Simulation summary

compound, symmetry, system, experiment, method, result
chalcopyrite AgInTe₂, -, -, formation enthalpy -123 kJ/mol, r2SCAN+rVV10, energy of formation -0.33 eV/atom
OsSi, Pm-3m, (211) surface, -, r²SCAN, work function 4.99 eV
Al₆Ge₅, "R3̄c, No. 167", -, -, HSE06, calculated least direct gap 1.12 eV
La₂Zn₂O₅, "Pnma, No. 62", -, -, r²SCAN, shear modulus 43 GPa; Young's modulus 116 GPa
TiNbAlC, "P3̄m1, No. 164", -, TiNbAlC (P63/mmc): resistivity 78 μΩ cm (300 K), "phonons alone in r2SCAN, at 300 K", "mean free path of electrons at 300 K in r2SCAN, with any correction for spin-orbit coupling 12.1 nm; phonon-limited resistivity at 300 K 20.04 μΩ cm"
WMoB(100) surface, "Fmmm, No. 69", -, -, r²SCAN, work function 5.01 eV
Ag2MgGeSe4, I-4, -, -, HSE06, calculated least direct gap 1.60 eV; density 5.01 g/cm³; energy above competing phases -5 meV/atom
Mn₃GeC, "Pm3̄m, No. 221", -, -, r²SCAN, energy of formation 0.14 eV/atom
AlSe, "R3m, No. 160", "temperature: 300, grain: 20, mass of: Al, mass: 171.7", -, "Boltzmann equation in r2SCAN+rVV10, with Al's mass set to 171.7", "share of the lattice thermal conductivity that is tunnelling between modes at 300 K by the Boltzmann equation in r2SCAN, with one element's mass changed 0.17 %; share of the heat-carrying phonons' scattering that is by four-phonon collisions at 300 K by the Boltzmann equation in r2SCAN, with one element's mass changed 15.3 %; free path beyond which half of the heat is carried at 300 K by the Boltzmann equation in r2SCAN, with one element's mass changed 130.9 nm; lattice thermal conductivity along a at 300 K by the Boltzmann equation in r2SCAN, with one element's mass changed 21.33 W/(m K); lattice thermal conductivity along b at 300 K by the Boltzmann equation in r2SCAN, with one element's mass changed 21.33 W/(m K); lattice thermal conductivity along c at 300 K by the Boltzmann equation in r2SCAN, with one element's mass changed 1.43 W/(m K)"
BaNi₂(AsO₄)₂, "R3̄, No. 148", -, -, "HSE06, on the structure from r2SCAN+U, of the electrons alone, at long wavelengths", birefringence 0.056; refractive index 1.826
YVO3, Pnma, -, -, "HSEsol, of the electrons alone, at long wavelengths", refractive index 2.191; birefringence 0.057
Ca₂In₃Sn₃, "R3̄m, No. 166", -, -, r²SCAN, density 6.16 g/cm³; energy above competing phases 54 meV/atom; cohesive energy 3.01 eV/atom; states at Fermi level 0.37 per eV per atom
Cu₂TeSe₂(112̄) surface, "C2/m, No. 12", -, -, PBEsol, surface energy 0.03 J/m2
Ce₆ScO₁₂(213̄1) surface, "R3̄, No. 148", -, -, r²SCAN, work function 3.36 eV
Mg₂TiO₄, "Fd3̄m, No. 227", "temperature: 300, mass of: Mg, mass: 50.9", -, "Boltzmann equation in PET-MAD, on a structure that the potential relaxed and DFT didn't, with Mg's mass set to 50.9", "share of the lattice thermal conductivity that is tunnelling between modes at 300 K by the Boltzmann equation in a learned potential, with one element's mass changed 2.90 %; share of the heat-carrying phonons' scattering that is by four-phonon collisions at 300 K by the Boltzmann equation in a learned potential, with one element's mass changed 3.2 %; free path beyond which half of the heat is carried at 300 K by the Boltzmann equation in a learned potential, with one element's mass changed 84.0 nm; lattice thermal conductivity along a at 300 K by the Boltzmann equation in a learned potential, with one element's mass changed 21.61 W/(m K); lattice thermal conductivity along b at 300 K by the Boltzmann equation in a learned potential, with one element's mass changed 21.61 W/(m K); lattice thermal conductivity along c at 300 K by the Boltzmann equation in a learned potential, with one element's mass changed 21.61 W/(m K)"
Cu₂ZnGeTeS₃(011) surface, "P1, No. 1", -, -, r²SCAN, surface energy 0.43 J/m2
Rb₅Bi₂Sb₂, "C2/m, No. 12", -, -, r2SCAN+rVV10, "spin polarisation of the current, negative for the minority spin 0.00 %; root-mean-square Fermi velocity 2.78 10⁵ m/s; lowest plasma frequency of any direction 0.33 eV; resistivity times mean free path 123.0 10⁻¹⁶ Ω m²; resistivity times mean free path, along the best axis 48.9 10⁻¹⁶ Ω m²; plasma frequency along a 0.43 eV"
Sc4CP2, Pbam, "wavelength: 633, thickness: 10", -, "PBEsol, from the optical spectrum", plasma energy of the free electrons 2.53 eV
HgSnAs₂, "I4̄2d, No. 122", -, -, HSE06, "complexity factor of the holes in HSE06 2.1; hole mass in HSE06, in the lightest direction 0.29 mₑ; hole mass in HSE06, in the heaviest direction 0.30 mₑ; least vertical distance from the holes' band to the next, near its edge, in HSE06 0.26 eV; assured complexity factor of the holes in HSE06 2.1; assured density-of-states mass of the holes in HSE06 0.47 mₑ"
CaTi(BO₃)₂, "R3̄, No. 148", -, -, r2SCAN+U+rVV10, bulk modulus 137 GPa
Zn(211) surface, "Fm3̄m, No. 225", -, Zn (P63/mmc): work function 4.33 eV (polycrystal or average over low-index faces), r²SCAN, work function 4.08 eV
ZrFe3Ge2, P21/m, -, -, r²SCAN, energy of formation -0.26 eV/atom
Sc₂BiSe, "R3̄m, No. 166", -, -, r²SCAN, width of the hyperbolic range of photon energy 0.09 eV; chroma C* 3; lightness L* 69; redness a* -1; yellowness b* -3; least plasma energy over polarisations 2.89 eV
AuPb₂Sn(112) surface, "I4̄2m, No. 121", -, -, r2SCAN+rVV10, surface energy 0.59 J/m2
Cu₆CoO₈Cl, "Fm3̄m, No. 225", element: Co, -, "r2SCAN+U, harmonic", root-mean-square displacement of Co along one axis at 298 K by r2SCAN+U 0.073 Å
Zr2SeS5, Pm, -, -, DD-r2SCANH with spin-orbit coupling, excess of the least direct gap over the band gap by DD-r2SCANH 0.12 eV
KLa₂NbO₆, "P2₁/c, No. 14", -, -, HSE06, energy of formation -3.05 eV/atom
In₆S₇(001) surface, "P2₁/m, No. 11", -, -, r²SCAN, surface energy 0.24 J/m2
LaNb₂Ge₂(105) surface, "I4/mmm, No. 139", -, -, r²SCAN, surface energy 1.64 J/m2
Cs₂Te₃, "Cmc2₁, No. 36", -, -, HSEsol, static permittivity 9.5
L10 MnAl, -, -, -, "r2SCAN+DMFT at 600 K with a fixed double counting, paramagnetic, with an assumed rate for phonons", resistivity at 600 K by DMFT 145 μΩ cm; paramagnet's Seebeck coefficient at 600 K by DMFT 0.0 μV/K
Ag₂HgSiSe₂S₂(100) surface, "C2, No. 5", -, -, r2SCAN+rVV10, surface energy 0.40 J/m2